Calculated properties

r²SCAN predicts that Cd₂STe (P4̄m2) (uniaxially strained by +1.2% along [100]) has a volume of 30.2 Å³ per atom. HSE06 gives Zr₅Mo (C2/m) (+2.4% biaxial strain parallel to (001)) a volume of 22.5 Å³ per atom. WC gives NaLiCuPS₄ (I4̄) (remark: doubtful: it relaxed to a cell whose proportions differ from the given one's by over 8%) a volume of 19.3 Å³ per atom. LDA gives GaAsSSe₃ (P1) a volume of 23.9 Å³ per atom.